- 4H-SiC (P63mc), Mg on Si's site next to interstitial F, 4H polytype, charge 0, spin 1/2, on the quasi-cubic site of Si, about Cs symmetry, nucleus: Si with 4 C at 1.85 to 1.90 Å, 1.85 Å from the atom with the most spin, mean of 2 alike: r2SCAN on HSE06 geometries (remark: the isotropic part lacks core polarization) isotropic ²⁹Si hyperfine coupling a 26.5 MHz, axial ²⁹Si hyperfine coupling b (A∥ = a + 2b) -0.54 MHz